Simulation summary

Task: estimate the PBEsol result for tetragonal Fe5Pt3Ni2 (space group P4/mmm, #123) (at 5 GPa).
Answer: DOS within ~0.2 eV of EF 0.699 states/eV per atom, spin polarisation of the electronic states near the Fermi level -41.61 % and maximum local spin moment 2.722 Bohr magnetons

Task: estimate the RPBE result for B2 YZn (space group Pm-3m).
Answer: DOS within ~0.2 eV of EF 1.116 states/eV per atom, average electron speed at the Fermi level 3.146 10⁵ m/s, unscreened plasma energy averaged over polarisation directions 4.146 eV and ρ × λ (directional average) 11.68 10⁻¹⁶ Ω m²